DFT results

SSbSeTl in Pm, monoclinic / r2SCAN+rVV10 / magnetic moment: 0.00 μB/atom
Co3Al in Pm-3m / r2SCAN meta-GGA / maximum on-site magnetic moment: 1.61 μ_B / magnetisation μ0M: 1.16 T / Fermi-level spin polarization magnitude: 31 % / lowest energy among non-FM spin configurations, referenced to FM: 87 meV per magnetic atom
A15 AuV3 in Pm-3n, cubic / DFT (PBE) / maximum on-site magnetic moment: 0.25 μ_B / magnetisation μ0M: 0.20 T / Fermi-level spin polarization magnitude: 6 % / lowest energy among non-FM spin configurations, referenced to FM: 3 meV per magnetic atom
Sb3V2ZnZr3 in P63/mcm, hexagonal / DFT (PBE) / ρ_calc: 7.73 g/cm^3 / formation energy ΔEcp relative to the most competing phases: 137 meV per atom / cohesive energy (E_coh): 4.67 eV atom⁻¹ / DOS at the Fermi level: 0.85 per eV per atom
ordered InSb0.25As0.75 in P-43m, cubic / r2SCAN meta-GGA / calculated energy gap: 0.00 eV
AsCsS2 in C2/c, monoclinic / r2SCAN meta-GGA / ρ_calc: 3.21 g/cm^3 / cohesive energy (E_coh): 3.12 eV atom⁻¹
Hg3O6Re in P-1, triclinic / r2SCAN+rVV10 / shear modulus μ: 8.6 GPa / Young's modulus of elasticity: 23.7 GPa
ClCu2F5K2 in P4/mbm, tetragonal / r2SCAN+rVV10 / ρ_calc: 3.79 g/cm^3 / formation energy ΔEcp relative to the most competing phases: 42 meV per atom / cohesive energy (E_coh): 3.80 eV atom⁻¹
LuPt5P in P4/mmm / r2SCAN meta-GGA / E_f: -0.91 eV atom⁻¹
AlCsF6Mg in Imma, orthorhombic / DFT (PBE) / atomic volume: 14.8 A^3/atom
CsF5MgPd in Pnma, orthorhombic / r2SCAN+rVV10 / E_f: -2.80 eV atom⁻¹
ClLi9Mn2P4 in I4/m, tetragonal / r2SCAN+rVV10 / atomic volume: 15.6 A^3/atom
Ni7O8 in C2/m, monoclinic / r2SCAN+U / E_f: -1.10 eV atom⁻¹
N3Rb2Re in Cmcm, orthorhombic / DFT (PBE) / magnetic moment: 0.00 μB/atom
rhombohedral Cr2S3 in R-3 / r2SCAN+rVV10 / atomic volume: 16.9 A^3/atom
F2I4MnSr2 in P-4m2, tetragonal / r2SCAN+rVV10 / calculated energy gap: 2.78 eV